First-principles data

At the PET-OMat-S (machine-learned potential) level, SnZnS2 (Pmmm, no. 47) shows a formation energy of -0.4 eV atom⁻¹.

At the SevenNet-0 (machine-learned potential) level, AgNiCo2Mo4 (Pmm2, no. 25) shows a formation energy of 0.2 eV atom⁻¹.

According to r²SCAN, Sn2Cd3SeTe4 (Cm) has a formation energy of -0.4 eV atom⁻¹.

At the HSE06 level, ordered Zr0.5Ti0.5SeTe (P-3m1, no. 164) (remark: doubtful: it includes the strain energy of another functional's geometry) shows a formation energy of -1.1 eV atom⁻¹.

At the PET-OMat-S (machine-learned potential) level, Pt4MgCa2Ge3 (P-4m2, no. 115) shows a formation energy of -0.8 eV atom⁻¹.

According to GGA-PBEsol, Cd6K3Rb3AsP5 (P31m, no. 157) has a formation energy of -0.3 eV atom⁻¹.

At the HSE06 level, Lu6AsS4 (Cmcm, no. 63) (remark: doubtful: it includes the strain energy of another functional's geometry) shows a formation energy of -1.7 eV atom⁻¹.

According to PET-MAD-S 1.6 (machine-learned potential), Nb4TiC4 (I4/m, no. 87) has a formation energy of -0.8 eV atom⁻¹.

According to SOGGA, MgSnS2 (P4/nmm) has a formation energy of -0.9 eV atom⁻¹.

According to r²SCAN, Sn4Rh5CoLa4 (Pm, no. 6) (remark: doubtful: it includes the strain energy of another functional's geometry) has a formation energy of -0.6 eV atom⁻¹.

At the r²SCAN+rVV10 level, CdBaSbF (P4/nmm, no. 129) (remark: doubtful: it includes the strain energy of another functional's geometry) shows a formation energy of -2.0 eV atom⁻¹.

At the r²SCAN level, bismuth niobate (BiNbO4) (I4_1/a, no. 88) (remark: doubtful: two programs disagree under PBEsol) shows a formation energy of -2.3 eV atom⁻¹.

According to GGA-PBEsol, strontium orthostannate (Sr2SnO4) (Fddd, no. 70) has a formation energy of -2.4 eV atom⁻¹.

At the GGA-PBEsol level, AgAu5 (P-62m, no. 189) shows a formation energy of 0.0 eV atom⁻¹.

At the GGA-PBEsol level, ZnMg3N2O (P4/mmm, no. 123) shows a formation energy of -1.1 eV atom⁻¹.

According to GGA-PBEsol, Al6Ni5Pt (Cmmm, no. 65) has a formation energy of -0.7 eV atom⁻¹.